{"compound": "NiCuTe", "space_group": "P4/nmm", "system": "(001) surface, 17.3 Å film", "method": "HSE06", "workfunction [eV]": 4.47}
{"compound": "(11-20) Zr2InN surface", "space_group": "#166", "system": "8.1-Å-thick slab", "method": "r2SCAN+SOC", "workfunction [eV]": 3.39}
{"compound": "(101) Mg5Pt3 surface", "space_group": "#140", "system": "4.7-Å-thick slab", "method": "PBEsol", "workfunction [eV]": 3.77}
{"compound": "Ti5TaCo6", "system": "(010)-oriented film, roughly 12 Å in thickness, a {110} face of the cubic parent, outermost cobalt substituted with nickel", "method": "r2SCAN", "remark": "doubtful", "workfunction [eV]": 4.24}
{"compound": "(001) Mg4In4Sn surface", "space_group": "#139", "system": "6.6-Å-thick slab", "method": "PBEsol+D3(BJ)", "workfunction [eV]": 3.97}
{"compound": "(11-20) HfTaNb surface", "space_group": "#156", "system": "9.4-Å-thick slab", "method": "HSE06", "workfunction [eV]": 4.64}
{"compound": "Ti3Zn2N", "space_group": "P4132", "system": "(001) surface, 5.1 Å film", "method": "r2SCAN", "workfunction [eV]": 3.71}
{"compound": "(001) YGeBi surface", "space_group": "#63", "system": "12.4-Å-thick slab", "method": "HISS", "workfunction [eV]": 3.80}